{"compound": "4H-carborundum", "system": "Si on the C site adjacent to a substitutional O impurity at the C site (Si_C–O_C), 4H polytype, charge +1, spin 1/2, on the hexagonal site of C and the quasi-cubic site of C, about Cs symmetry, nucleus: C with 4 Si at 1.87 to 1.88 Å, 1.87 Å from the atom with the most spin", "method": "DD-PBE0 on HSE06 geometries", "remark": "this charge is never the stable one", "A_iso(¹³C) [MHz]": 8.53, "dipolar ¹³C hyperfine coupling constant T (A∥ = a_iso + 2T) [MHz]": 3.66, "site spin magnetisation (Voronoi-cell integration) [electrons]": 0.042}
{"compound": "reaction Al(CH3CH(CH2)CH3)3(g) + 1/3 [CuCl]3(g) → Cu(s) + Al(CH3CH(CH2)CH3)2Cl(g) + CH3C(CH2)CH3(g) + 1/2 H2(g)", "method": "RPBE//rev-vdW-DF2", "remark": "this method missed its lab check, putting depositions too far uphill", "electronic contribution to the reaction energy [eV]": -0.73, "Gibbs free energy change at 200 °C for gaseous reactants and products each at 1 bar [eV]": -1.70, "Gibbs free energy change at 300 °C for gaseous reactants and products each at 1 bar [eV]": -1.88, "Gibbs free energy change at 400 °C for gaseous reactants and products each at 1 bar [eV]": -2.05}
{"compound": "parallel bilayer of H-WTe2 on GaS in AbbA BcB stacking", "system": "sites lettered from the bottom, anions in capitals, strained to a common lattice", "method": "HSE06 on r2SCAN+rVV10 geometries", "remark": "not checked against measurements", "calculated E_gap [eV]": 1.4}
{"compound": "clean GaSb(110)", "system": "reaction H2O(g) → OH* + H* (dissociative adsorption; OH goes to the Ga atom and H to the Sb atom) at two bonded surface atoms (bare Ga and bare Sb), 1.58 nm² cell", "method": "ωB97M-V//r2SCAN+rVV10", "remark": "not checked against measurements", "reactant adsorption energy (negative if bound) [eV]": -0.82, "reaction energy relative to the separated reactants [eV]": 0.01}